Simulation summary

V5Ge2B (space group I4/mcm), (411) surface
functional: r2SCAN
surface formation energy: 2.37 J m⁻²

Zr2S (space group Pnnm), (010) surface
functional: r2SCAN
surface formation energy: 1.49 J m⁻²

(121) In5As3S3 surface (space group Pmm2)
functional: r2SCAN+rVV10
surface formation energy: 0.64 J m⁻²

(110) Ca7Ge3N2 surface (space group Cmmm)
functional: r2SCAN
surface formation energy: 0.67 J m⁻²

(511) Ca3Ti2O7 surface (space group Cmcm)
functional: r2SCAN
surface formation energy: 1.23 J m⁻²

(110) Tl2Ag2GeTe4 surface (space group P2/c)
functional: r2SCAN+rVV10
remark: perhaps lowered by a distortion
surface formation energy: 0.19 J m⁻²

(110) K2ZnGeTe4 surface (space group I-42m)
functional: r2SCAN
surface formation energy: 0.20 J m⁻²

(210) HfTe4 surface (space group P4/mcc)
functional: r2SCAN
surface formation energy: 0.24 J m⁻²

(100) Ag2CuTaTe4 surface (space group P-42m)
functional: r2SCAN+rVV10
remark: may be polar
surface formation energy: 0.53 J m⁻²

strontianite (SrCO3) (space group Pnma), (101)-oriented surface
functional: r2SCAN+rVV10
surface formation energy: 0.67 J m⁻²

(0001) Sr2CuZn2P3 surface (space group P6_3/mmc)
functional: r2SCAN
surface formation energy: 0.59 J m⁻²

(110) BeCdGe2Sb4 surface (space group I-4)
functional: r2SCAN
surface formation energy: 0.57 J m⁻²

(11-20) Hf5Sn3C surface (space group P6_3/mcm)
functional: r2SCAN
surface formation energy: 1.52 J m⁻²

(11-21) hexagonal Pd2Ge surface (space group P-62m)
functional: r2SCAN
surface formation energy: 1.27 J m⁻²

Tc2Al (space group I4/mmm), (103) surface
functional: r2SCAN
surface formation energy: 2.81 J m⁻²

(10-12) Zr2PbC surface (space group P6_3/mmc)
functional: r2SCAN
surface formation energy: 1.67 J m⁻²

(11-21) TaAl5 surface (space group P6_322)
functional: r2SCAN+rVV10
surface formation energy: 1.70 J m⁻²

Pd8Ge (space group I4/mmm), (301) surface
functional: r2SCAN+rVV10
surface formation energy: 1.72 J m⁻²

(123) kesterite-type Cu2MgSnS4 surface
functional: r2SCAN+rVV10
remark: may be polar
surface formation energy: 0.73 J m⁻²

SrTe3O8 (space group P42/m), (211) surface
functional: r2SCAN
surface formation energy: 0.69 J m⁻²

(120) perovskite CaMnO3 surface (space group Pnma)
functional: r2SCAN+U
surface formation energy: 1.54 J m⁻²

(111) Y5Au2 surface (space group C2/c)
functional: r2SCAN
surface formation energy: 1.17 J m⁻²

(100) Ca3Ga2P4 surface (space group C2/c)
functional: r2SCAN
surface formation energy: 0.69 J m⁻²

(110) Hf2Co21B6 surface (space group Fm-3m)
functional: r2SCAN
surface formation energy: 2.72 J m⁻²